DFT results

aqueous cleavage of the Ga-O bond of Ga(OH)2(H2O)-OIn(OH)2(H2O) (a cluster model of an oxide of In, Ga, Zn or Sn, such as IGZO or ITO) by H2O2 (keeping its O-O bond), pathway with the entering group first bound to the metal, at 1 M etchant with 3 more explicit waters
functional: ωB97M-V/SMD//B3LYP-D4
remark: this method missed its lab check; the change with temperature is unreliable; the metal has fewer neighbors than in many solids, so may react far more easily than its film; the metal may hold too few waters; ωB97M-V's barriers on metals are below measured ones; forms with a further bridge, which can be much lower, were left out
activation free energy at 80 °C (largest rise from the reactants or any earlier minimum): 39.6 kJ mol⁻¹
log10 of the per-bond transition state theory rate in s⁻¹ at 80 °C in 1 M etchant: 7.0

clean Si(001)-(2×1) surface, reaction Si2H6(g) → Si2H5* + H* (dissociative adsorption) at facing atoms of two dimer rows (bare Si and bare Si), lateral cell area of 2.36 nm²
functional: rev-vdW-DF2//r2SCAN+rVV10
remark: r2SCAN+rVV10 missed its lab check on barriers; a state with two lone dangling bonds may have a lower, spin-polarized form; the saddle may be that of another motion
activation barrier relative to the adsorbed state: 0.03 eV
apparent activation energy (TS relative to the separated reactants): -0.58 eV
reverse activation energy: 1.34 eV
energetic span δE, max(E$_j$ − E$_i$) with state j after state i: 0.03 eV

initially bare amorphous Al$_2$O$_3$ slab with 0.9 O/nm² removed and 2 Cl added in place of each, reaction O(surface) + 2 HCl(g) → 2 Cl(surface) + H2O(g), A = 1.11 nm² per surface cell
functional: rev-vdW-DF2//r2SCAN+rVV10
remark: not checked against measurements; a rebuilt layer, which a real surface needn't reach; one patch of a glass that a learned potential made
ΔE$_r$ averaged over coverage from 0 to this value: -2.08 eV

CuAl$_2$ (copper dialuminide) (I4/mcm), P at the Al position (P$_{\mathrm{Al}}$)
functional: RPBE
remark: not checked against measurements
relative formation energy of P (most stable site = 0) under extreme Cu-rich conditions, at which a native defect forms at no energy cost: 0.00 eV
relative formation energy of P (most stable site = 0) under extreme Al-rich conditions, at which a native defect forms at no energy cost: 0.32 eV
ΔE$_f$ relative to the most stable P site (midpoint chemical potentials): 0.00 eV